Simulation summary

Task: estimate the r2SCAN result for SrPt2 [#194].
Answer: magnetic moment per atom 0.0 μB/atom

Task: estimate the r2SCAN+U result for ZnCo(SeO3)2 [#34].
Answer: enthalpy of formation -1.1 eV per atom

Task: estimate the r2SCAN+rVV10 result for Ce2CdN2Se2 [P42/nmc].
Answer: crystallographic density Dx 6.67 g cm⁻³, decomposition energy (negative if stable) 13 meV/atom and E_coh 5.15 eV per atom

As measured, CoCl2 (R-3m) has a density of 3.356 g/cm³ (given as specific gravity) and a cohesive energy of 3.47 eV per atom.
Q: What does r2SCAN+rVV10 give for CoCl2 [#225]?
A: The crystallographic density Dx is 3.84 g cm⁻³, the decomposition energy (negative if stable) is 368 meV/atom and the E_coh is 3.24 eV per atom.

Q: What does r2SCAN give for AcTaO4 [#13]?
A: The magnetic moment per atom is 0.0 μB/atom.

Task: estimate the r2SCAN result for GdCuPb [#186].
Answer: magnetic moment per atom 0.0 μB/atom

Task: estimate the optB86b-vdW result for Rb2MgSbI [#129] (remark: the crystal is unstable).
Answer: decomposition energy for loss of solid I 2.96 eV per I atom

Task: estimate the r2SCAN result for NaBO2 [I-42d].
Answer: ε∞ (r2SCAN) 2.67

Task: estimate the r2SCAN result for Sc3AlC4 [#71].
Answer: atomic volume 12 A^3/atom

Task: estimate the r2SCAN result for Ca2ZnBi2 [#51].
Answer: magnetic moment per atom 0.0 μB/atom

Task: estimate the r2SCAN result for TiMoF6 [P21/c].
Answer: crystallographic density Dx 3.89 g cm⁻³, decomposition energy (negative if stable) 10 meV/atom and E_coh 5.07 eV per atom

Task: estimate the r2SCAN result for Cs3CrO4Cl [I4/mcm].
Answer: crystallographic density Dx 3.83 g cm⁻³, decomposition energy (negative if stable) 71 meV/atom and E_coh 4.14 eV per atom

Task: estimate the PBE force theorem, mean field result for CuMn2InTe4 [#121] (transition: Néel).
Answer: Néel point from molecular-field theory with force-theorem exchange constants 482 K

Q: What does r2SCAN give for Li5NdCu2 [Cmmm]?
A: The atomic volume is 19 A^3/atom.

Task: estimate the G0W0 with the Bethe-Salpeter equation (from r2SCAN) result for MgPH2Br [#17].
Answer: calculated G0W0+BSE optical gap 4.71 eV, lowest direct exciton energy (G0W0+BSE) 4.71 eV and calculated exciton binding energy included in the optical gap 0.96 eV

As measured, Sb2Se3 (Pnma) has a cohesive energy of 2.82 eV per atom (heats of formation). As measured, Sb2Se3 (orthorhombic, Pnma) has a density of 5.81 g/cm³.
Task: estimate the r2SCAN result for Sb2Se3 [#220].
Answer: crystallographic density Dx 4.49 g cm⁻³, decomposition energy (negative if stable) 80 meV/atom and E_coh 2.74 eV per atom